First-principles data

We ran ωB97M-V//ωB97X-D3(BJ) on the gas-phase ligand exchange WH2Cp2 + Al(CH3)2Cl → WHCp2Cl + AlH(CH3)2 (remark: not checked against measurements) and found that its ΔHr(T = 298 K) is 106.4 kJ mol⁻¹, its free enthalpy of reaction ΔrG at 100 °C and 1 bar is 106.0 kJ mol⁻¹, its free enthalpy of reaction ΔrG at 200 °C and 1 bar is 105.9 kJ mol⁻¹, its free enthalpy of reaction ΔrG at 300 °C and 1 bar is 105.8 kJ mol⁻¹ and its free enthalpy of reaction ΔrG at 400 °C and 1 bar is 105.7 kJ mol⁻¹.
We ran CCSD(T)//ωB97X-D3(BJ) on the gas-phase abstraction Al(CH3)2Cl + SiH3 → Al(CH3)2 + SiH3Cl and found that its ΔHr(T = 298 K) is 61.9 kJ mol⁻¹.
When the gas-phase reaction S(NEtMe)2 → SH(NEtMe) + MeN=CHMe is calculated with ωB97M(2)//PBE0-D3(BJ) (remark: not checked against measurements), the 298 K reaction enthalpy is 38.6 kJ mol⁻¹.
When the gas-phase reaction MoO2F2 → MoOF2 + O is calculated with rev-vdW-DF2//PBE0-D3(BJ) (remark: not checked against measurements), the ΔHr(T = 298 K) is 698.5 kJ mol⁻¹.
When the gas-phase reaction Zr(NMe2)3(OEt) → Zr(NMe2)3(OH) + C2H4 is calculated with PBE0-D3(BJ) (remark: not checked against measurements), the 298 K reaction enthalpy is 77.4 kJ mol⁻¹ and the entropy change of the reaction at 298 K and 1 bar is 169 J/(mol K).
We ran ωB97M-V//PBE0-D3(BJ) on the gas-phase reaction GaMe2(NHEt) → GaMe2(NH2) + C2H4 (remark: not checked against measurements) and found that its 298 K reaction enthalpy is 64.6 kJ mol⁻¹, its reaction Gibbs free energy at 298 K and 1 bar is 18 kJ mol⁻¹, its reaction Gibbs free energy at 500 K and 1 bar is -15 kJ mol⁻¹ and its reaction Gibbs free energy at 700 K and 1 bar is -48 kJ mol⁻¹.
We ran r2SCAN-D4//ωB97X-D3(BJ) on the ligand-exchange pathway from Rh(CH₂CHCH₂)₃ + BH₃ to RhH(CH₂CHCH₂)₂ + BH₂CH₂CHCH₂ in the gas phase (remark: not checked against measurements) and found that its ΔHr(T = 298 K) is 0.7 kJ mol⁻¹.
When the gas-phase reaction Al(CH3)Br2 → AlBr + CH3Br is calculated with r2SCAN+rVV10//PBE0-D3(BJ) (remark: not checked against measurements), the ΔHr(T = 298 K) is 302.8 kJ mol⁻¹.
When the gas-phase insertion reaction of SiH₂ with MoO₂I₂ giving MoO₂(SiH₂I)I is calculated with r2SCAN-D4//ωB97X-D3(BJ) (remark: the same calculation in ωB97M-V missed its lab check on transition metals' reaction enthalpies; a species has a lower, rearranged form; the bond is only partly broken in the product), the ΔHr(T = 298 K) is -198.0 kJ mol⁻¹.
We ran CCSD(T)//ωB97X-D3(BJ) on the ligand-exchange pathway from SiBr₄ + AlH(CH₃)₂ to SiHBr₃ + Al(CH₃)₂Br in the gas phase (remark: not checked against measurements) and found that its ΔHr(T = 298 K) is -93.9 kJ mol⁻¹.
When the gas-phase protolysis Hf(N(CH3)2)4 + HCl → Hf(N(CH3)2)3Cl + HN(CH3)2 is calculated with PBE0-D3(BJ)//ωB97X-D3(BJ) (remark: the same calculation in ωB97M-V missed its lab check on transition metals' reaction enthalpies), the ΔHr(T = 298 K) is -117.4 kJ mol⁻¹.
When the gas-phase reaction Ca(OiPr)2 → Ca(OH)(OiPr) + propene is calculated with ωB97M(2)//PBE0-D3(BJ) (remark: not checked against measurements), the 298 K reaction enthalpy is 62.7 kJ mol⁻¹.
When the gas-phase reaction Pt(CH3)3Cp → Pt(cyclo[CCHCHCHCH])(CH3)2 + CH4 is calculated with ωB97M(2)//PBE0-D3(BJ) (remark: not checked against measurements), the ΔHr(T = 298 K) is 193.7 kJ mol⁻¹.
We ran CCSD(T)//PBE0-D3(BJ) on the gas-phase reaction P(CH3)3 → P(CH3)2 + CH3 and found that its ΔHr(T = 298 K) is 305.5 kJ mol⁻¹.
When the gas-phase reaction MoO2Cl2 + C6H5OH → MoO(OC6H5)(OH)Cl2 (second reactant: a molecular model of a phenolic hydroxyl; surface modeled: an oxidised carbon mask, or a resist) is calculated with PW6B95-D3(BJ)//ωB97X-D3(BJ) (remark: not checked against measurements), the ΔHr(T = 298 K) is -25.2 kJ mol⁻¹.
We ran PBE0-D3(BJ) on the gas-phase reaction Sn(OEt)4 + HF → SnF(OEt)3 + EtOH (remark: not checked against measurements) and found that its 298 K reaction enthalpy is -27.6 kJ mol⁻¹ and its entropy change of the reaction at 298 K and 1 bar is 43 J/(mol K).
When the gas-phase reaction AlCpI2 → AlCp + I2 is calculated with rev-vdW-DF2//PBE0-D3(BJ) (remark: not checked against measurements), the ΔHr(T = 298 K) is 266.3 kJ mol⁻¹.
We ran r2SCAN-D4//ωB97X-D3(BJ) on the gas-phase ligand exchange Ni(CH2CHCH2)Cp + Zn(C2H5)2 → Ni(C2H5)Cp + Zn(CH2CHCH2)(C2H5) (remark: not checked against measurements) and found that its ΔHr(T = 298 K) is 108.8 kJ mol⁻¹.
We ran PW6B95-D3(BJ)//ωB97X-D3(BJ) on the gas-phase silylation YCl3 + SiH4 → Y(SiH3)Cl2 + HCl (remark: not checked against measurements) and found that its ΔHr(T = 298 K) is 227.1 kJ mol⁻¹.
We ran PBE0-D3(BJ) on the gas-phase reaction SnH3(OEt) → SnH4 + MeCHO (remark: not checked against measurements) and found that its 298 K reaction enthalpy is 77.6 kJ mol⁻¹ and its entropy change of the reaction at 298 K and 1 bar is 141 J/(mol K).
We ran CCSD(T)//ωB97X-D3(BJ) on the ligand-exchange pathway from Ta(CH₃)₃Cl₂ + BH₃ to TaH(CH₃)₃Cl + BH₂Cl in the gas phase (remark: not checked against measurements) and found that its ΔHr(T = 298 K) is 86.5 kJ mol⁻¹.
When the ligand-exchange pathway from PtCl₂(CO)₂ + BH₃ to PtHCl(CO)₂ + BH₂Cl in the gas phase is calculated with PW6B95-D3(BJ)//ωB97X-D3(BJ) (remark: not checked against measurements), the ΔHr(T = 298 K) is -76.8 kJ mol⁻¹.
When the gas-phase reaction MoH2Cp2 → MoHCp2 + H is calculated with CCSD(T)//PBE0-D3(BJ) (remark: not checked against measurements), the ΔHr(T = 298 K) is 288.8 kJ mol⁻¹.
When the gas-phase reaction HF + SiCl(OSiH3)3 → HCl + SiF(OSiH3)3 (second reactant: a molecular model of a chloride; surface modeled: silica) is calculated with PBE0-D3(BJ)//ωB97X-D3(BJ) (remark: not checked against measurements), the ΔHr(T = 298 K) is -46.4 kJ mol⁻¹.
When the ligand-exchange pathway from TaCl₅ + SiH₂I₂ to TaCl₄I + SiH₂ClI in the gas phase is calculated with ωB97M-V//ωB97X-D3(BJ) (remark: not checked against measurements), the ΔHr(T = 298 K) is 1.6 kJ mol⁻¹, the free enthalpy of reaction ΔrG at 100 °C and 1 bar is -3.5 kJ mol⁻¹, the free enthalpy of reaction ΔrG at 200 °C and 1 bar is -4.9 kJ mol⁻¹, the free enthalpy of reaction ΔrG at 300 °C and 1 bar is -6.2 kJ mol⁻¹ and the free enthalpy of reaction ΔrG at 400 °C and 1 bar is -7.5 kJ mol⁻¹.
We ran ωB97M-V//PBE0-D3(BJ) on the gas-phase reaction MoOCl → MoO + Cl and found that its ΔHr(T = 298 K) is 466.8 kJ mol⁻¹.
When the gas-phase reaction Al(CH3CH(CH3)O)(CH3)2 + SiF(OH)(OSiH3)2 → Al(OSiF(OSiH3)2)(CH3CH(CH3)O)(CH3) + CH4 (second reactant: a molecular model of a silanol beside a fluoride; surface modeled: silica) is calculated with PW6B95-D3(BJ)//ωB97X-D3(BJ) (remark: not checked against measurements; the new group bends back onto the metal, which a surface may not allow), the ΔHr(T = 298 K) is -190.4 kJ mol⁻¹.
We ran r2SCAN+rVV10//PBE0-D3(BJ) on the gas-phase reaction Al(CH3CH(CH2)CH3)2Br → AlBr + CH3CH(CH3)CH2CH2CH(CH3)CH3 (remark: not checked against measurements) and found that its ΔHr(T = 298 K) is 111.9 kJ mol⁻¹.
When Ni(CH₂CHCH₂)₂ + HCl → Ni(CH₂CHCH₂)Cl + CH₃CHCH₂ (gas-phase protonolysis) is calculated with CCSD(T)//ωB97X-D3(BJ) (remark: the same calculation in ωB97M-V missed its lab check on transition metals' reaction enthalpies; a large T1 diagnostic), the ΔHr(T = 298 K) is -21.0 kJ mol⁻¹.
When SiH₂Cl₂ + H₂O₂ → SiH₂ClOOH + HCl (gas-phase protonolysis) is calculated with r2SCAN-D4//ωB97X-D3(BJ), the ΔHr(T = 298 K) is -1.9 kJ mol⁻¹.
We ran ωB97M(2)//PBE0-D3(BJ) on the gas-phase reaction iPr-dad → CH3CH(CH3)NCHCHNH + CH3CHCH2 (iPr-dad: 1,4-diisopropyl-1,4-diazabutadiene) (remark: not checked against measurements) and found that its ΔHr(T = 298 K) is 97.0 kJ mol⁻¹.
We ran r2SCAN-D4//PBE0-D3(BJ) on the gas-phase reaction AsH2(NEtMe) → AsH3 + MeN=CHMe (remark: not checked against measurements) and found that its 298 K reaction enthalpy is 37.0 kJ mol⁻¹.